Computed values

CuSc2AsS2 (R3m) | r2SCAN+rVV10 | bulk modulus B 93 GPa
Sr4Nd4Ga3AlO16 (P1, No. 1), (010) surface plane, against: CdTe | band alignment in G0W0 (on r2SCAN's bands) (remark: a learned potential puts a cut that couldn't be used 0.14 J/m² lower; 4f levels left out) | G₀W₀ ionisation potential (IP) 7.65 eV | depth of the G0W0 quasiparticle conduction band edge below the vacuum level 1.65 eV | G0W0 conduction band offset relative to CdTe for the most stable surface 2.84 eV | G0W0 valence band offset (hole barrier) from CdTe at the most stable surface 1.36 eV | minimum carrier injection barrier from CdTe in G0W0 1.36 eV
Cs4In3AlSi2P8 (I222, No. 23) | r2SCAN+rVV10 | rigidity modulus 18 GPa | Young's modulus E 44 GPa
Li3Ta6W2Ir8Al5Sn3 (R3m, No. 160), (11-20) surface plane | r2SCAN | surface energy σ 2.4 J m⁻²
Ta4FeSi (P4/mcc, No. 124) | r2SCAN | highest magnetic moment on any atom 1.58 μB | saturation magnetization 0.00 T | abs((N_↑ − N_↓)/(N_↑ + N_↓)) at EF 0.00 % | energy advantage of parallel spin alignment over the best alternative arrangement -18 meV per magnetic atom
Li3LaAs2 (P-3m1, No. 164) | r2SCAN | total magnetic moment per atom 0.0 μB per atom
SrCaTiO4 (P4/nmm) | r2SCAN | volume per atom 13 Å3/atom
Ti2CoAl2Si (Cmcm) | r2SCAN | average vacancy-set energy 2.14 eV
PbO (P4/nmm, No. 129) | r2SCAN | total magnetic moment per atom 0.0 μB per atom
Sc2S3 (C2/m) | r2SCAN | volume per atom 22 Å3/atom
Y2Ir3Al9 (Cmcm, No. 63) | r2SCAN | formation enthalpy -0.9 eV/atom
Sr2La2Mg2TaSbO12 (R3, No. 146), (01-18) surface plane | r2SCAN | surface energy σ 1.4 J m⁻²
CrTi2O6 (I41/amd, No. 141) | r2SCAN (remark: the magnetic order is undecided) | total magnetic moment per atom 0.2 μB per atom
Al2O (P-3m1), (10-10) surface | r2SCAN+rVV10 | electron work function 3.8 eV
V6MoTc2 (I4/mmm) | r2SCAN | D_calc 8.12 g cm⁻³ | decomposition energy ΔEd (compound minus competing phases) 5 meV atom⁻¹ | cohesive energy Ec 5.42 eV/atom | total DOS at the Fermi energy 0.64 per eV per atom
Fe2Al (P-3m1) | r2SCAN | formation enthalpy -0.1 eV/atom
alpha-AgGaO2, (01-12) surface plane | HSE06, as a correction to r2SCAN+rVV10 | HSE06 ionization potential 6.27 eV | hybrid-functional (HSE06) electron affinity at the most stable facet 4.16 eV
Cu2MgTe2 (R-3m, No. 166) | optB86b-vdW | total magnetic moment per atom 0.0 μB per atom
Rb2Si4O9 (P63/m) | r2SCAN | EST(h⁺) 0.66 eV | position of the hole polaron level relative to the valence band edge 2.17 eV
spinel GaV2O4 | r2SCAN (remark: the magnetic order is undecided) | total magnetic moment per atom 0.0 μB per atom
K2InCr2VS8 (C2/m, No. 12) | r2SCAN | D_calc 3.01 g cm⁻³ | decomposition energy ΔEd (compound minus competing phases) 88 meV atom⁻¹ | cohesive energy Ec 3.86 eV/atom | total DOS at the Fermi energy 0.22 per eV per atom
Cd4PoSe3 (I-42m, No. 121) | HSE06 | calculated energy band gap 1.0 eV
NaTl4In5Se10 (R-3m, No. 166) | r2SCAN+rVV10 | total magnetic moment per atom 0.0 μB per atom
Ho3As5O12 (R3, No. 146), (01-12) surface plane | r2SCAN | surface energy σ 0.8 J m⁻²
Be3ZnPo4 (P3m1, No. 156) | r2SCAN | r2SCAN high-frequency relative permittivity 8.74
Mg2SiTe4 (I-4, No. 82) | derived from HSE06, and from the study of doping limits (r2SCAN+rVV10, against HSE06's band edges) | energy difference between the n-type and p-type doping limits 1.27 eV
TlTiTe2 (P-3m1) | r2SCAN | calculated energy band gap 0.0 eV
ScFePt2 (I4/mmm, No. 139) | r2SCAN | total magnetic moment per atom 0.8 μB per atom
Cr3Nb9S16 (C2/m) | r2SCAN (remark: the magnetic order is undecided) | total magnetic moment per atom 0.2 μB per atom
Fe2Ga2S5 (P-3m1) | HSE06 | calculated energy band gap 1.9 eV
Ba2PbSi2O6(SO4) (Pnma, No. 62) | r2SCAN | bulk modulus B 66 GPa
La2TeO6 (P212121, No. 19) | PBEsol | bulk modulus B 114 GPa